Computed values

trigonal lutetium hafnium nitride (Lu2HfN3) [P-3m1], spin-orbit: if heavy / the Boltzmann equation for a metal (r2SCAN, scaled by Ziman's formula, with PBEsol's spin-orbit correction) / phonon-limited resistivity at 77 K by Ziman's formula in r2SCAN, with any correction for spin-orbit coupling: 1.48 μΩ cm
orthorhombic WRhPd intermetallic [Imm2], spin-orbit: if heavy / the Boltzmann equation for a metal (r2SCAN, scaled by Ziman's formula, with PBEsol's spin-orbit correction) / phonon-limited resistivity at 77 K by Ziman's formula in r2SCAN, with any correction for spin-orbit coupling: 2.13 μΩ cm
Na4AgAu [P4/mcc], spin-orbit: if heavy / the Boltzmann equation for a metal (r2SCAN, scaled by Ziman's formula, with PBEsol's spin-orbit correction) / phonon-limited resistivity at 77 K by Ziman's formula in r2SCAN, with any correction for spin-orbit coupling: 1.20 μΩ cm
Ac4InTe3 [Pm-3m] / the Boltzmann equation for a metal (r2SCAN, scaled by Ziman's formula, with PBEsol's spin-orbit correction) / phonon-limited resistivity at 77 K by Ziman's formula in r2SCAN, with any correction for spin-orbit coupling: 5.86 μΩ cm
hexagonal Hf4B2BiS [P-6m2], spin-orbit: if heavy / the Boltzmann equation for a metal (r2SCAN, scaled by Ziman's formula, with PBEsol's spin-orbit correction) / phonon-limited resistivity at 77 K by Ziman's formula in r2SCAN, with any correction for spin-orbit coupling: 5.30 μΩ cm
C36 TaZn2 [P6_3/mmc] / the Boltzmann equation for a metal (r2SCAN, scaled by Ziman's formula, with PBEsol's spin-orbit correction) / phonon-limited resistivity at 77 K by Ziman's formula in r2SCAN, with any correction for spin-orbit coupling: 5.00 μΩ cm
tetragonal Zr2Sn intermetallic [I4/mcm], spin-orbit: if heavy / the Boltzmann equation for a metal (r2SCAN, scaled by Ziman's formula, with PBEsol's spin-orbit correction) / phonon-limited resistivity at 77 K by Ziman's formula in r2SCAN, with any correction for spin-orbit coupling: 5.25 μΩ cm
tetragonal La3Pd7Au2 intermetallic [P4/mmm], spin-orbit: if heavy / the Boltzmann equation for a metal (r2SCAN, scaled by Ziman's formula, with PBEsol's spin-orbit correction) / phonon-limited resistivity at 77 K by Ziman's formula in r2SCAN, with any correction for spin-orbit coupling: 1.13 μΩ cm